Simulation summary

| Compound | Symmetry | Case | Functional | E_vac − E_F [eV] |
|---|---|---|---|---|
| Sc5As4Se | I4/m | (110) surface plane, 6.0 Å thick film | HSE06 | 3.7 |
| SnTaVS6 | Cm | isolated sheet, 2-layer stack | rev-vdW-DF2 | 5.9 |